We ran r2SCAN meta-GGA on orthorhombic Nb2ScC3 (space group Pnma) (anion: C) and found that its hydrolysis energy (forming CH4) is -3.23 eV per H₂O.